DFT results

Calculations on the reaction Ti(N(CH3)2)3(Cp)* → Ti(cyclo[CCHCHCHCH])(N(CH3)2)3* + H* on Si-terminated C54-TiSi2(111) precovered with 8.8 Si per nm² (periodic surface cell of 1.82 square nanometres) with r2SCAN+rVV10//rev-vdW-DF2 (remark: the same calculation in rev-vdW-DF2 missed its lab check on clean surfaces' barriers; the search may have missed a lower arrangement of the layer; the barrier may be too low, as DFT didn't follow the whole path) yield a reaction barrier measured from the adsorbed reactant of 1.19 eV and an E$_{TS}$ relative to the gas-phase reactant of -0.44 eV.
With RPBE//rev-vdW-DF2, we obtain for AlCl3(ads) → AlCl2(ads) + Cl(ads) on acac-precovered (2.4 nm⁻²) Al/Ni-terminated NiAl(110) (1.64 nm² cell, acac: acetylacetonate) (remark: the saddle has no imaginary mode on a rigid slab) a reaction barrier measured from the adsorbed reactant of 0.35 eV and an E$_{TS}$ relative to the gas-phase reactant of 0.28 eV.
With optB88-vdW//rev-vdW-DF2, we obtain for the reaction SiH$_{3}$Cl* → SiH$_{3}$* + Cl* on Ni/Si-terminated NiSi(111) precovered with 1.9 (Cp) per nm² (periodic surface cell of 1.54 square nanometres) (remark: the same calculation in rev-vdW-DF2 missed its lab check on clean surfaces' barriers; an adsorbed state may be short-lived) a reaction barrier measured from the adsorbed reactant of 0.18 eV.
With rev-vdW-DF2, we obtain for the reaction CO2* → CO* + O* on Ru/Si-terminated CsCl-type RuSi(110) precovered with 6.2 CO per nm² (0.97 nm² cell) (remark: this method missed its lab check on clean surfaces' barriers) a reaction barrier measured from the adsorbed reactant of 0.26 eV, a transition-state energy relative to the separately adsorbed products of 1.05 eV and a TS energy shift, covered minus clean surface, gas-referenced of -0.07 eV.
With rev-vdW-DF2, we obtain for Rh(acac)(CO)$_{2}$(ads) → Rh(CO)$_{2}$(ads) + acac(ads) on Rh(211) at a precoverage of 4.5 Si nm⁻² (1.78 nm² cell, acac: acetylacetonate) (remark: this method missed its lab check on clean surfaces' barriers; the saddle has no imaginary mode on a rigid slab; an earlier saddle may be higher) a reaction barrier measured from the adsorbed reactant of 0.62 eV, an E$_{TS}$ relative to the gas-phase reactant of -2.96 eV and a TS energy shift, covered minus clean surface, gas-referenced of 0.83 eV.
Calculations on the elementary step CH$_{3}$OH* → CH$_{2}$OH* + H* on Ru(10$\bar{1}$5) precovered with 1.8 cyclopentadienyl groups per nm² (periodic surface cell of 1.69 square nanometres) with r2SCAN+rVV10//rev-vdW-DF2 (remark: the same calculation in rev-vdW-DF2 missed its lab check on clean surfaces' barriers; the barrier may be too high, as the path starts above the reactants' lowest state) yield a reaction barrier measured from the adsorbed reactant of 0.60 eV and a transition-state energy relative to the separately adsorbed products of 1.01 eV.
With r2SCAN+rVV10//rev-vdW-DF2, we obtain for the reaction Ir(CH2CHCHCH2)(Cp)* → Ir(CH2CHCHCH2)* + (Cp)* on Ir(211) (remark: the same calculation in rev-vdW-DF2 missed its lab check; DFT didn't follow the whole path) a reaction barrier measured from the adsorbed reactant of 0.05 eV and an E$_{TS}$ relative to the gas-phase reactant of -5.06 eV.
Calculations on the dissociation of adsorbed Al(CH$_{3}$)$_{2}$Cl into adsorbed Al(CH$_{3}$)$_{2}$ and adsorbed Cl on the Al-terminated (110) surface of Al$_{3}$Ti precovered with 10.0 Cl per nm² (periodic surface cell of 1.4 square nanometres) with optB88-vdW//rev-vdW-DF2 (remark: the same calculation in rev-vdW-DF2 missed its lab check on clean surfaces' barriers; the surface itself rearranges; the layer rearranges into a lower form than its reference; an adsorbed state may be short-lived; counts from the reactant's rearranged layer; may include a further rebuilding of the surface; the reactant is unbound in this method, so this means little) yield a reaction barrier measured from the adsorbed reactant of 0.06 eV.
With optB88-vdW//rev-vdW-DF2, we obtain for the reaction Al(CH$_{3}$)F* → Al(CH$_{3}$)* + F* on Al-terminated D023-ZrAl$_{3}$(110) (remark: the same calculation in rev-vdW-DF2 missed its lab check) a reaction barrier measured from the adsorbed reactant of 0.46 eV.
With RPBE//rev-vdW-DF2, we obtain for the reaction SiClCH3* → SiCH3* + Cl* on Si-terminated Mo5Si3(110) a reaction barrier measured from the adsorbed reactant of 0.83 eV.
With optB88-vdW//rev-vdW-DF2, we obtain for H$_{2}$O(ads) → OH(ads) + H(ads) on Mo(321) at a F precoverage of 10.8 nm⁻² (periodic surface cell of 1.11 square nanometres) (remark: the same calculation in rev-vdW-DF2 missed its lab check on clean surfaces' barriers; the barrier may be too high, as the path starts above the reactants' lowest state; the layer rearranges into a higher form than its reference, and a lower one may exist) a reaction barrier measured from the adsorbed reactant of 0.85 eV, a transition-state energy relative to the separately adsorbed products of 1.61 eV and an E$_{TS}$ relative to the gas-phase reactant of 0.36 eV.
With optB88-vdW//rev-vdW-DF2, we obtain for the dissociation of adsorbed SiH$_{2}$I$_{2}$ into adsorbed SiH$_{2}$I and adsorbed I on the Si-terminated (110) surface of Mo$_{3}$Si precovered with 5.9 I per nm² (periodic surface cell of 1.35 square nanometres) (remark: the same calculation in rev-vdW-DF2 missed its lab check on clean surfaces' barriers; only an estimate, as no saddle converged) a reaction barrier measured from the adsorbed reactant of 1.78 eV and a transition-state energy relative to the separately adsorbed products of 0.41 eV.
Calculations on the reaction Hf(N(CH3)2)(NH2)(Cp)* → Hf(N(CH3)2)(Cp)* + NH2* on Hf/N-terminated HfN(100) with r2SCAN+rVV10//rev-vdW-DF2 (remark: the same calculation in rev-vdW-DF2 missed its lab check) yield a reaction barrier measured from the adsorbed reactant of 1.13 eV.
With r2SCAN+rVV10//rev-vdW-DF2, we obtain for SiHOC(CH$_{3}$)(CHC(CH$_{3}$)(O))(a) → acac(a) + SiH(a) on CoSi$_{2}$ (110) with Co/Si termination (acac: acetylacetonate) (remark: the same calculation in rev-vdW-DF2 missed its lab check; the surface itself rearranges; only an estimate, as no saddle converged) a reaction barrier measured from the adsorbed reactant of 0.54 eV.
With RPBE//rev-vdW-DF2, we obtain for the reaction Si3H8* → SiH3SiH2* + SiH3* on Si-terminated tetragonal WSi2(112) precovered with 6.4 Br per nm² (1.24 nm² cell) (remark: the surface itself rearranges; the layer has a lower arrangement that the search missed; the layer rearranges into a higher form than its reference, and a lower one may exist; DFT didn't follow the whole path; the reactant is unbound in this method, so this means little) a reaction barrier measured from the adsorbed reactant of 2.96 eV.
With RPBE//rev-vdW-DF2, we obtain for the reaction Sc(CH3NCH2)(N(CH3)2)2* → Sc(N(CH3)2)2* + CH3NCH2* on Sc/Si-terminated ScSi(010) (axes c < a < b) (remark: further bonds break past the saddle) a reaction barrier measured from the adsorbed reactant of 1.61 eV.
With rev-vdW-DF2, we obtain for the dissociation step *SiCl(CH$_{3}$)$_{3}$ → *SiCl(CH$_{3}$)$_{2}$ + *CH$_{3}$ on the (111) facet of Ni (remark: this method missed its lab check; a lower path, on which other bonds change too, may exist) a reaction barrier measured from the adsorbed reactant of 1.44 eV and an E$_{TS}$ relative to the gas-phase reactant of 0.87 eV.
With optB88-vdW//rev-vdW-DF2, we obtain for Al(CH$_{3}$)$_{2}$Cl* → Al(CH$_{3}$)$_{2}$* + Cl* on Al/Ir-terminated IrAl(110) with 7.8 preadsorbed CH$_{3}$ per nm² (periodic surface cell of 1.02 square nanometres) (remark: the same calculation in rev-vdW-DF2 missed its lab check on clean surfaces' barriers; the surface itself rearranges; the layer rearranges into a higher form than its reference, and a lower one may exist) a reaction barrier measured from the adsorbed reactant of 2.46 eV and an E$_{TS}$ relative to the gas-phase reactant of 1.77 eV.
With r2SCAN+rVV10//rev-vdW-DF2, we obtain for the reaction Ru(dmbd)(CO)3* → Ru(CO)3* + dmbd* on Al/Ru-terminated RuAl(110) (dmbd: 2,3-dimethylbutadiene) (remark: the same calculation in rev-vdW-DF2 missed its lab check; only an estimate, as no saddle converged; the slab's lower magnetic state isn't used) a reaction barrier measured from the adsorbed reactant of 1.41 eV and an E$_{TS}$ relative to the gas-phase reactant of -2.18 eV.
Calculations on the reaction SiH2Cl2* → SiHCl2* + H* on Si-terminated TaSi2(10-12) precovered with 11.8 Si per nm² (1.53 nm² cell) with r2SCAN+rVV10//rev-vdW-DF2 (remark: the same calculation in rev-vdW-DF2 missed its lab check on clean surfaces' barriers) yield a reaction barrier measured from the adsorbed reactant of 0.78 eV, a transition-state energy relative to the separately adsorbed products of 2.00 eV and an E$_{TS}$ relative to the gas-phase reactant of 0.30 eV.
With optB88-vdW//rev-vdW-DF2, we obtain for the reaction C2H6* → 2 CH3* on Al/Cu-terminated η2-CuAl(001) (axes b < c < a) (remark: the same calculation in rev-vdW-DF2 missed its lab check) a reaction barrier measured from the adsorbed reactant of 2.25 eV and an E$_{TS}$ relative to the gas-phase reactant of 1.97 eV.
Calculations on CO* → C* + O* over Si-terminated NbSi$_{2}$(10$\bar{1}$2) bearing 13.7 Si adatoms/nm² (periodic surface cell of 1.53 square nanometres) with RPBE//rev-vdW-DF2 (remark: the surface itself rearranges; the layer has a lower arrangement that the search missed) yield a reaction barrier measured from the adsorbed reactant of 0.81 eV.
Calculations on the reaction TaCl5* → TaCl4* + Cl* on Al-terminated Al3Ta(110) precovered with 17.2 H per nm² (1.4 nm² cell) with rev-vdW-DF2 (remark: this method missed its lab check on clean surfaces' barriers; the surface itself rearranges; it may split as it lands; the search may have missed a lower arrangement of the layer; may include a further rebuilding of the surface) yield a reaction barrier measured from the adsorbed reactant of 0.09 eV.
With optB88-vdW//rev-vdW-DF2, we obtain for SiCH3(ads) → CH3(ads) + Si(ads) on Al/Cu-terminated θ-CuAl2(101) (remark: the same calculation in rev-vdW-DF2 missed its lab check) a reaction barrier measured from the adsorbed reactant of 0.91 eV.